BaRuO₃ (barium ruthenium trioxide) [P6₃mc], F on the O site, 5.56% F-doped; DFT-HSE06 (remark: doubtful: the cell isn't fully relaxed); near-Fermi-level density of states (DOS, window half-width ≈ 0.4 eV) 0.188 states/eV per atom
Ga2PSb [P1], neutral Sb vacancy (site 1 of 3), 24-atom cell; DFT-HSE06; calculated energy gap between occupied and unoccupied states 0.000 eV
ZrAuCu [P-6m2], Cd on the Cu site, substitution level 1/12; DFT-r2SCAN; substitution energy E_sub 0.14 eV
CoAg [P3m1], (11-20) surface plane, t_film = 8.1 Å; DFT-HSE06 (remark: doubtful: the cells may be in different spin or electronic states, so their differences needn't come from the stated change); vacuum work function 4.04 eV